According to HSE06 hybrid DFT, interstitial oxygen near the 4H-SiC(112̄0)/SiO₂ interface (1.7 Å into the 4H-SiC from interface 2, bonded to 3 Si at charge +2, bonded to 1 C + 1 Si at charge -2) (remark: one site in one model; one charge is only metastable; includes a wider rearrangement of the stack; this method missed its lab check; includes rebonding) has a vertical level above valence band of 4H-SiC (charge -1 to 0) of 0.42 eV, a relaxation energy after the vertical transition (charge -1 to 0) of 2.76 eV and a mass-weighted displacement ΔQ between the charge states (0/-1) of 7.2 amu^½ Å.

At the ωB97M-V//ωB97X-D3(BJ) level, the gas-phase reaction (MeCp)PtMe3 + HBr → Pt(CH₃)₃Br + MeCpH (MeCpH: 1-methylcyclopentadiene) shows a Eckart tunneling factor at the highest transition state (100 °C) of 1, a Eckart tunneling factor at the highest transition state (200 °C) of 1, a Eckart tunneling factor at the highest transition state (300 °C) of 1 and a Eckart tunneling factor at the highest transition state (400 °C) of 1.

At the HSE06 ΔSCF on r2SCAN+rVV10 geometries level, a Cl atom (in Cl4Ta; bonded to Ta; one of 2 alike) of reacted TaCl5 (split into Cl4Ta (on F, O and Zn) and Cl (on Zn)) on fluorinated w-ZnO(101̄0), 11.9 F nm⁻² (adsorbed at a surface density of 0.75 × 10¹⁴ per cm²) (remark: its lab check passed, but had no case like this; the surface is metastable, as it has a lower form; other products may be lower) shows a core-level Cl 2p3/2 binding energy (from the vacuum level of the adsorbate-free surface, calibrated to one measured line) of 205.97 eV.

At the B3LYP-D4/C-PCM level, the oxidation of the Zn–Se bond in the ZnSe cluster model Zn(OH)(H₂O)₂-SeH by H₂O₂ in aqueous solution (explicit solvation by 3 extra waters, 1 molar etchant, oxidation in more than one elementary step) (remark: this method missed its lab check; the metal has fewer neighbors than in many solids, so may react far more easily than its film; the metal may hold too few waters; ωB97M-V's barriers on metals are below measured ones) shows a Gibbs energy rise at 25 °C (between the two points that set ωB97M-V's barrier) of 87.5 kJ/mol.

According to LAK ΔSCF on r2SCAN geometries, a hydroxyl's O at interstitial H (charge +1) in Ga₂O₃ (amorphous) (remark: a learned potential made the glass; some sites include a lasting rearrangement of the glass) has a scatter (1σ) of the core-level O 1s binding-energy shift (over 31 sites) of 0.35 eV.

At the r2SCAN+rVV10//rev-vdW-DF2 level, N2O adsorbed on Ru(0001) precovered with 5.9 Cl per nm² (1.02 nm² cell) (remark: the same calculation in rev-vdW-DF2 missed its lab check on clean surfaces; an adsorbed state may be short-lived) shows a change in adsorption energy from the clean surface (positive if weaker) of 0.67 eV.

According to r2SCAN meta-GGA, beryllium replacing titanium (Be_Ti) in tetragonal PTO has a distance from the Be atom to its nearest neighbour, O (charge 0) of 1.55 Å, a displacement of the Be atom from the lattice site (charge 0) of 1.00 Å, a distance from the Be atom to its nearest neighbour, O (charge -2) of 1.55 Å and a displacement of the Be atom from the lattice site (charge -2) of 0.78 Å.

According to rev-vdW-DF2, the sublimation Ta2(OiPr)8(OMe)2(s) → Ta2(OiPr)8(OMe)2(g) (molecular crystal, space group P1̄, Z = 1 in the primitive cell) (remark: this method missed its lab check on differences between like compounds) has a change in zero-point energy on sublimation of -1.4 kJ/mol.

At the HSE06 hybrid DFT level, substitutional rhodium (Rh_C) in carbon (C) (No. 227) (charge 0, spin 1/2, about C3v symmetry, nucleus: C with 4 C at 1.52 to 1.55 Å, 2.26 Å from the atom with the most spin, mean of 3 alike) shows an isotropic ¹³C hyperfine coupling a of 38.2 MHz, an axial ¹³C hyperfine coupling b (A∥ = a + 2b) of 3.09 MHz, a net spin on the atom (in its Voronoi cell) of 0.028 electrons, a net s spin on the atom (in its PAW sphere) of 0.005 electrons and a net p spin on the atom (in its PAW sphere) of 0.014 electrons.

At the r2SCAN meta-GGA level, the 10 O atoms (those within 4 Å of the defect) at an O vacancy (charge 0; the missing O was bonded to 1 In and 2 Zn; nearest metals Zn at 1.9 Å, Zn at 2.0 Å, Ga at 2.7 Å, In at 2.7 Å and Zn at 3.5 Å) in amorphous In-Ga-Zn oxide (In:Ga:Zn = 1:1:2) (remark: not checked against measurements; a learned potential made the glass) shows a mean initial-state O 1s binding-energy shift (relative to the same atoms without the defect) of 0.13 eV.

At the r2SCAN + T-matrix and Boltzmann transport level, tantalum replacing indium (Ta_In) in wurtzite indium(III) nitride (No. 186) (charge state +2, free-carrier scattering neglected, defect concentration 1 × 10²⁰ cm⁻³, directionally averaged) (remark: this method missed its lab check on dopants that give free carriers; the defect's scattering is probably a little low) shows a reduction of the lattice thermal conductivity at 300 K of 40 % and an added thermal resistivity at 300 K of 5.7 m K/kW.

At the ωB97M-V/SMD//B3LYP-D4 level, the aqueous cleavage of the Si-Si bond of SiH(SiH3)2-SiH3 (a cluster model of silicon) by F⁻ (4 further explicit waters, etchant at 1 mol/L, associative path) (remark: this method missed its lab check; the change with temperature is unreliable) shows a Gibbs energy barrier at 80 °C (largest rise from the reactants or any minimum reached first) of 115.5 kJ/mol and a log10 of the Eyring rate per bond in s⁻¹ (80 °C, 1 mol/L of etchant) of -4.2.